formula; symmetry; system; theory; remark; result; measured
β-GeTe; -; -; PBE+SOC; -; calculated minimum direct band gap 0.241 eV; -
In3PAsSb; Imm2; -; PBEsol0; -; calculated VBM–CBM gap 1.0 eV; -
Cs2CaH2Cl2; P4/mmm; -; PBE+D3(BJ); -; E_f -1.4 eV/atom; -
ordered In0.5Al0.5Se; #8; under uniaxial strain of +1% in the [100] direction; GLLB-SC; doubtful; electron effective mass 0.31 m_e; -
PdWSi; #62; +2% biaxial (001) strain at constant perpendicular cell length; PBE; -; "mean density of states in a window of roughly ±0.4 eV centred on EF 0.512 states/eV per atom; strain energy Es 14.01 meV/atom; half-trace of the in-plane stress tensor (compression negative) 7.232 GPa"; -
Sr2HfTiO6; I4/m; -; r2SCAN; doubtful; directional harmonic mean hole mass ⟨1/mh*⟩⁻¹ 1.949 m_e; -
ordered Sc0.5In0.5N; #12; -; SevenNet-l3i5 (machine-learned potential); -; lowest zone-centre optic mode frequency (negative when imaginary) 107.5 cm⁻¹; -
Sc2Ge2Se5; -; 2D slab, in-plane εxx = εyy = +1%; HSE06; -; ionization potential (IP) 5.9 eV; -
zinc blende CuCl; #216; -; HSE06; -; calculated VBM–CBM gap 2.3 eV; band gap 3.4 eV (direct)
B4P2AsSb; #25; +2% [001] uniaxial strain, lateral dimensions fixed; PBEsol0; -; calculated VBM–CBM gap 1.9 eV; -
TaPb2FeO6; #53; -; MACE-MPA-0 (machine-learned potential); not the ground state; "maximum zone-centre phonon frequency ω_max of the modelled cell 842.2 cm⁻¹; energy relative to the ordered C2/m structure 4.933 meV/atom"; -
In8CuAg3; #21; -; r2SCAN; -; mean density of states in a window of roughly ±0.4 eV centred on EF 0.351 states/eV per atom; -
W3Mo3PtAg; Pmmm; -; LDA; -; E_f 0.2 eV/atom; -
Rb2Mg2SbBi; #99; under uniaxial strain of +1% in the [001] direction; PBE; -; strain averaged over the two transverse directions -0.193 %; -
Al2TaZr3C2; #156; +1.5% [0001] uniaxial strain, lateral dimensions fixed; r2SCAN; -; "average nearest-neighbor distance ⟨dNN⟩ 2.445 Å; shortest center-to-vertex distance in the C coordination polyhedron 2.209 Å; maximum distance from C to its first-shell neighbors 2.309 Å"; -
Sn3GeSi2N8; Pm; -1.6% biaxial strain in the (010) plane; PBE+D3(BJ); -; "strain energy Es 6.408 meV/atom; half-trace of the in-plane stress tensor (compression negative) -4.739 GPa"; -
ordered In0.2Al0.8Sb; #160; -; PBEsol; -; V/N 30 Å³ per atom; -
Zr2PbBaO6; #25; -; PBE; -; electron effective mass 0.62 m_e; -
MoNb3O8; #21; under uniaxial strain of -1.5% in the [001] direction; PBEsol; -; "maximum distance from O to its first-shell neighbors 2.170 Å; strain averaged over the two transverse directions 0.536 %"; -
ordered Sn0.25Si0.75; #11; -; CHGNet 0.3.0 (machine-learned potential); -; lowest zone-centre optic mode frequency (negative when imaginary) 46.39 cm⁻¹; -
polar orthorhombic ZrO2; -; -; SevenNet-l3i5 (machine-learned potential); -; "Hill shear modulus 89.58 GPa; Young's modulus E in the Hill approximation 232.6 GPa; ΔE (vs. P21/c phase) 23.79 meV/atom; VRH Poisson's ratio 0.298; polycrystalline longitudinal sound velocity 7.348 km s⁻¹; polycrystalline transverse sound velocity 3.939 km s⁻¹"; "ZrO2 (monoclinic, P21/c): shear modulus 97 GPa (polycrystal, extrapolated to zero porosity); ZrO2 (phase not stated): Young's modulus 205 GPa (298 K), Poisson's ratio 0.31 (ceramic, sintered), longitudinal speed of sound 7020 m/s, or 7.02 km/s (ceramic, sample density 5.70 g/cm3), transverse speed of sound 3660 m/s (ceramic, sample density 5.70 g/cm3)"
GaCuSe2; #141; -; PBE; -; E_f -0.3 eV/atom; GaCuSe2 (I-42d): formation enthalpy -316.6 kJ/mol
CuAgMg; #74; under uniaxial strain of +2% in the [010] direction; EAM (force field); -; V/N 18 Å³ per atom; -
Pd2CoFe; #119; -; MACE-MPA-0 (machine-learned potential); -; V/N 14 Å³ per atom; -